Simulation summary

We ran PBEsol on triclinic In₂AsSb in #1 and found that its total-energy difference E − E(ordered Pmc21) is 7.321 meV atom⁻¹. We ran HSE06 on MgZnSe2 in P1 and found that its total-energy difference E − E(ordered Pmc21) is 1.664 meV atom⁻¹. We ran HSE06 on monoclinic GaAlNSb in #6 (remark: doubtful: it includes the strain energy of another functional's geometry) and found that its total-energy difference E − E(ordered Pmc21) is 23.33 meV atom⁻¹.